Calculations on GaIrRhHf (I4̄m2, No. 119) with r²SCAN yield a formation energy of -0.94 eV per atom.

Calculations on Cu₅MgLa (Pnma, No. 62) with r²SCAN yield a volume of 16.0 Å³ per atom.

Calculations on Zr₈Si (I4/mmm, No. 139) with r²SCAN yield a states at the Fermi level per eV per atom of its element (Zr 4d) of 0.87 and a states at the Fermi level per eV per atom of its element (Si 3p) of 0.13.

With r2SCAN with spin–orbit coupling, we obtain for RbPaH2Cl8 (P-1) a valence spin splitting of 0.00 meV, a valence spin splitting coefficient α of 0.00 eV Å, a conduction spin splitting of 0.00 meV and a conduction spin splitting coefficient α of 0.00 eV Å.

Calculations on Ga₂Co₂Ca (I4/mmm, No. 139) with r²SCAN yield an absorption of a small sphere in water (400 to 700 nm) of 19 μm²/μm³ and an absorption of a small sphere in water (700 to 1350 nm) of 3.9 μm²/μm³.

With r²SCAN, we obtain for Ag2ZnAl2 (C2/c) an interband ε2 (0.5 eV) of 50, an interband ε2 (0.75 eV) of 32, an interband ε2 (1 eV) of 27, an interband ε2 (1.25 eV) of 29, an interband ε2 (1.5 eV) of 39 and an interband ε2 (2 eV) of 38.

With r²SCAN, we obtain for Ru₂TiSc (P4/mmm, No. 123) a formation energy of -0.70 eV per atom.

Calculations on GaRhTaO6 (P42nm) with r²SCAN yield an electron effective mass of 5.60 electron masses.